Formula & Space group & Theory & Result \\
\hline
CsAg2NbCl8 & P-1 & r2SCAN+rVV10 shifted to the HSE06 gap & static refractive index n(0) 2.17; ε$_{∞}$ 4.70; refractive index at a wavelength of 589 nm 2.14; birefringence Δn at long wavelengths 0.311; birefringence (λ = 589 nm) 0.628; photon energy at which the direct absorption coefficient reaches 1 μm⁻¹ 1.05 eV \\
Mo$_{2}$Ta$_{5}$ & P$\bar{1}$, #2 & r²SCAN & computed SOC-corrected band gap 0.00 eV \\
ordered Rb$_{0.5}$Na$_{0.5}$Hg$_{2}$ & P6/mmm, #191 & r²SCAN & Drude plasma energy ħΩ_p 4.36 eV; rms band velocity at the Fermi level 7.50 ×10⁵ m/s; figure of merit ρ$_{0λ}$ 20.3 ×10⁻¹⁶ Ω m²; ħω_p,min 3.75 eV; max. plasma freq. 4.63 eV; ρλ product along the best axis 18.2 ×10⁻¹⁶ Ω m² \\
ZrCuNaTe$_{2}$S & C2/m, #12 & r²SCAN & solar absorptance α$_{s}$ (opaque) 65 %; daylight transmittance of a 10 nm film 36 %; hyperbolic bandwidth 0.22 eV; interband ε$_{2}$ averaged over 800–2500 nm 3.8 \\
TaLaO$_{4}$ & Pbca, #61 & r²SCAN & number of electrons in occupied 5d states per La atom 1.1; La 5d-band center vs. VBM (occupied states) -2.59 eV; number of electrons in occupied 4f states per La atom 0.2; La 4f-band center vs. VBM (occupied states) -1.58 eV; number of electrons in occupied 5d states per Ta atom 2.3; Ta 5d-band center vs. VBM (occupied states) -3.62 eV \\
VNb$_{2}$S$_{4}$ & C2/m, #12 & HSE & computed band-gap energy 0.00 eV \\
NaCuPO4 & P21/c & r2SCAN+U & NN P–O separation 1.53 Å; NN Cu–O separation 1.92 Å; NN Na–O separation 2.32 Å \\
CuK$_{5}$PoO$_{2}$ & P4/mmm, #123 & HSE & computed direct band gap 2.42 eV; computed SOC-corrected band gap 1.94 eV; computed SOC-corrected minimum direct gap 2.01 eV \\
CsBeVO4 & Pnma & r²SCAN & CBM effective mass 3.00 mₑ \\
RhSr$_{2}$O$_{4}$ & I4/mmm, #139 & r²SCAN & Drude plasma energy ħΩ_p 2.76 eV; rms band velocity at the Fermi level 3.71 ×10⁵ m/s; figure of merit ρ$_{0λ}$ 24.8 ×10⁻¹⁶ Ω m²; ħω_p,min 0.17 eV; max. plasma freq. 3.38 eV; ρλ product along the best axis 16.6 ×10⁻¹⁶ Ω m² \\
Pd$_{2}$Ni$_{3}$Nb & Cmmm, #65 & r²SCAN & R at λ = 450 nm 64 %; R at λ = 550 nm 65 %; R at λ = 633 nm 63 %; R at λ = 650 nm 63 % \\
NiAg$_{2}$F$_{8}$ & P2$_{1}$/c, #14 & r2SCAN+U & number of electrons in occupied 4d states per Ag atom 8.9; Ag 4d-band center vs. VBM (occupied states) -3.17 eV; number of electrons in occupied 3d states per Ni atom 8.1; Ni 3d-band center vs. VBM (occupied states) -1.77 eV; number of electrons in occupied 2p states per F atom 5.6; F 2p-band center vs. VBM (occupied states) -2.64 eV \\
CaNiAl3 & P21/m & r²SCAN & Fermi-level DOS projected onto Ca 3d orbitals (per eV per Ca atom) 0.44; Fermi-level DOS projected onto Ni 3d orbitals (per eV per Ni atom) 0.38; Fermi-level DOS projected onto Al 3p orbitals (per eV per Al atom) 0.33 \\
Cd2GeSiP4 & I-4 & r²SCAN & elastic shear modulus 40.5 GPa; modulus of elasticity in tension 104 GPa; Poisson's ratio 0.28; ρ 4.27 g cm⁻³; modulus of hydrostatic compression 78.2 GPa; elastic anisotropy index Aᵁ 0.69 \\
Bi$_{2}$Pb$_{5}$Po$_{2}$S$_{6}$ & P$\bar{3}$m1, #164 & r2SCAN+rVV10 & number of electrons in occupied 6s states per Pb atom 1.9; Pb 6s-band center vs. VBM (occupied states) -7.38 eV; number of electrons in occupied 6p states per Pb atom 1.5; number of electrons in occupied 6s states per Bi atom 2.0; Bi 6s-band center vs. VBM (occupied states) -10.57 eV; number of electrons in occupied 6p states per Bi atom 2.5 \\
WThB$_{4}$ & Cmmm, #65 & r²SCAN & bulk modulus B 235 GPa \\
La2IrPd3In2 & P3m1 & r²SCAN & R at λ = 450 nm 48 %; R at λ = 550 nm 47 %; R at λ = 633 nm 54 %; R at λ = 650 nm 57 % \\
RbZn4As2P & P4/mmm & HSE & computed direct band gap 0.59 eV; computed SOC-corrected band gap 0.52 eV; computed SOC-corrected minimum direct gap 0.52 eV \\
C15H10N2O2S & Cc & r2SCAN+rVV10 & volume 10.7 Å³/atom \\
SnLiNaO$_{3}$ & C2/m, #12 & r2SCAN shifted to the HSE06 gap & static refractive index n(0) 1.78; ε$_{∞}$ 3.17; refractive index at a wavelength of 589 nm 1.81; birefringence Δn at long wavelengths 0.049; birefringence (λ = 589 nm) 0.053; ν$_{d}$ 41 \\
ZnScNpO6 & P-31c & r²SCAN & energy above hull (E$_{hull}$) 111 meV atom⁻¹; E$_{coh}$ per atom 5.66 eV atom⁻¹; ρ 6.73 g cm⁻³; E$_{form}$ (SOC) -2.713 eV atom⁻¹ \\
Zn$_{5}$Pt$_{6}$Mg & Immm, #71 & r²SCAN & imaginary part of the dielectric constant due to interband transitions at 3 eV 10; imaginary part of the dielectric constant due to interband transitions at 5 eV 6.4 \\
Ag$_{3}$PoF$_{7}$ & Cm, #8 & r²SCAN & energy above hull (E$_{hull}$) 0.0 meV atom⁻¹; E$_{coh}$ per atom 3.26 eV atom⁻¹; ρ 6.50 g cm⁻³; E$_{form}$ (SOC) -1.640 eV atom⁻¹ \\
CaMn3(CO3)4 & R32 & HSE & computed direct band gap 5.17 eV \\
CaAgF6 & P-1 & r2SCAN shifted to the HSE06 gap & index of refraction at 48° to the a-axis for a wavelength of 589 nm 1.93; refractive index at 589 nm in a direction 42° from the b axis 1.97; n (λ = 589 nm, E at 51° to c) 4.43 \\
heazlewoodite (Ni$_{3}$S$_{2}$) & - & r²SCAN & Drude plasma energy ħΩ_p 3.19 eV; rms band velocity at the Fermi level 3.54 ×10⁵ m/s; figure of merit ρ$_{0λ}$ 18.2 ×10⁻¹⁶ Ω m²; ħω_p,min 3.16 eV; max. plasma freq. 3.24 eV; ρλ product along the best axis 17.7 ×10⁻¹⁶ Ω m² \\
YRuO4 & P21/c & HSE & computed band-gap energy 1.89 eV \\
DySm$_{2}$Cs$_{3}$Se$_{6}$ & C2/m, #12 & r2SCAN+rVV10 & CBM effective mass 0.47 mₑ \\
Mn$_{3}$MgTe$_{4}$ & P$\bar{4}$m2, #115 & HSE & computed band-gap energy 2.97 eV \\
GaZn$_{2}$Au$_{2}$ & Pmmn, #59 & r²SCAN & ε$_{1}$ at 633 nm -18; imaginary permittivity ε″ at 633 nm 11 \\
NbAgF$_{6}$ & C2/m, #12 & r²SCAN & avg. Bader charge (Ag) 0.88 e; avg. Bader charge (Nb) 3.16 e; avg. Bader charge (F) -0.67 e \\
SrN$_{6}$ & Fddd, #70 & r²SCAN & electron effective mass along a 0.59 mₑ; electron effective mass along [010] 0.71 mₑ; electron effective mass along c 2.6 mₑ \\